Simulation summary

LAK on r2SCAN geometries gives In₂O₃ (cubic, Ia-3) with a substitutional Re content of 9.5×10²⁰/cm³ (3.12% of In lattice sites) (neutral impurity under periodic boundary conditions, site surrounded by 6 O, site-symmetry group -3, cell held at the undoped r2SCAN lattice, without spin-orbit coupling) (remark: the same calculation in HSE06 missed its lab check) a computed electron-induced band gap change in the pristine host (jellium model, equal carrier density) of -0.006 eV, an absorption-edge upshift ΔE (undoped host + jellium, same electron concentration n) of 1.180 eV, a m*e,opt of the undoped host at matched carrier density with jellium compensation of 0.392 m0 and a bare plasma frequency ωp of the dopant-free host with equally many electrons in jellium of 1.83 eV.

TASK on r2SCAN geometries predicts that InAs (F-43m) with Mn on 3.12% of the In sites (5.6×10²⁰ cm⁻³) (periodic array of neutral dopants, at the undoped r2SCAN+rVV10 lattice, no spin-orbit coupling) (remark: the same calculation in HSE06 missed its lab check) has a computed ΔEg (undoped host, same hole density, jellium background) of 0.012 eV, an optical bandgap increase of the undoped host with as many holes in a homogeneous neutralizing background of 0.376 eV, a hole optical mass in the jellium-doped pure host at equal carrier density of 0.462 m0 and an unscreened plasma energy of the pristine host with as many holes and a uniform compensating background charge of 1.29 eV.

r2SCAN meta-GGA gives BP (F-43m) with a substitutional selenium concentration of 2.7×10²¹ cm⁻³ (6.25% of the phosphorus sublattice) (neutral dopants arranged periodically, fixed undoped r2SCAN cell, without spin-orbit interaction) (remark: the same calculation in HSE06 missed its lab check) a computed electron-induced band gap change in the pristine host (jellium model, equal carrier density) of -0.020 eV, a m*e,opt of the undoped host at matched carrier density with jellium compensation of 0.443 m0 and a bare plasma frequency ωp of the dopant-free host with equally many electrons in jellium of 2.89 eV.

LAK on r2SCAN geometries predicts that beryllium-doped 4H-SiC (P6_3mc) containing 1.3×10²¹ cm⁻³ of substitutional Be_Si (2.78% of that sublattice) (ordered neutral h-site dopants, 4 C neighbors, undoped-host lattice (r2SCAN), site sym. 3m, w/o SOC) (remark: the same calculation in HSE06 missed its lab check; another form is close in energy, and other methods may prefer it) has a computed ΔEg (undoped host, same hole density, jellium background) of 0.068 eV, a hole optical mass in the jellium-doped pure host at equal carrier density of 1.13 m0 and an unscreened plasma energy of the pristine host with as many holes and a uniform compensating background charge of 1.81 eV.

LAK on r2SCAN geometries predicts that GaSb (space group F-43m) doped with 2.7×10²⁰ cm⁻³ Zn occupying 1.56% of the Ga sublattice (periodic dopant array, charge state q = 0, cell fixed to the undoped r2SCAN+rVV10 lattice, no SOC) (remark: the same calculation in HSE06 missed its lab check) has a computed ΔEg (undoped host, same hole density, jellium background) of -0.003 eV, an optical bandgap increase of the undoped host with as many holes in a homogeneous neutralizing background of 0.317 eV, a hole optical mass in the jellium-doped pure host at equal carrier density of 0.311 m0 and an unscreened plasma energy of the pristine host with as many holes and a uniform compensating background charge of 1.10 eV.

TASK on r2SCAN geometries predicts that BAs (F-43m) with Te on 1.56% of the As sites (5.7×10²⁰ cm⁻³) (periodic array of neutral dopants, at the undoped r2SCAN lattice, no spin-orbit coupling) (remark: the same calculation in HSE06 missed its lab check) has a computed electron-induced band gap change in the pristine host (jellium model, equal carrier density) of -0.010 eV, a m*e,opt of the undoped host at matched carrier density with jellium compensation of 0.312 m0 and a bare plasma frequency ωp of the dopant-free host with equally many electrons in jellium of 1.59 eV.